First-principles data

Calculations on Zn5Pd4Rh in P4/mmm, #123 with PBEsol+DMFT yield a largest paramagnetic-state d-shell local moment at long times of 0.028 Bohr magnetons, a maximum equal-time d-shell moment of 0.989 Bohr magnetons and a quasiparticle mass enhancement of 1.017. With PBEsol+DMFT, we obtain for VMn3Ag3S8 in R-3m, #166 (+0.75% biaxial strain in the (0001) plane) a largest paramagnetic-state d-shell local moment at long times of 3.562 Bohr magnetons and a maximum equal-time d-shell moment of 3.746 Bohr magnetons.